crystal	space group	system	method	remark	ΔE_f [eV/atom]
rhombohedral Sn5Bi3	R3m	-	GGA-PBEsol	-	0.0
Au2Te2S	-	two-dimensional structure	GGA-PBE	-	0.1
monoclinic Pt3NiGeSi3	Pm	-	WC	doubtful: it includes the strain energy of another functional's geometry	-0.6
Cd4SSe3	Pm	-	PET-MAD-S 1.6+D3(BJ) (machine-learned potential)	-	-0.8
trigonal MgSnO2	P3m1	-	GGA-PBE	-	-1.7
Ti2NbCN2	P-3m1	-	MACE-MPA-0 (machine-learned potential)	-	-1.3
tetragonal Y2CuGa8	P4/mmm	-	r2SCAN meta-GGA	-	-0.4
monoclinic Sc3InAl2N6	C2	-	GGA-PBEsol	-	-1.4
WMo	Ama2	-	r2SCAN meta-GGA	-	0.1
CeRhCd2In3	P-4m2	-	GGA-PBE	doubtful: it includes the strain energy of another functional's geometry	-0.3
orthorhombic RuGe2	Cmce	-	MACE-MPA-0 (machine-learned potential)	-	-0.1
ScIn3N4	Cm	-	GGA-PBE	doubtful: it includes the strain energy of another functional's geometry	-0.4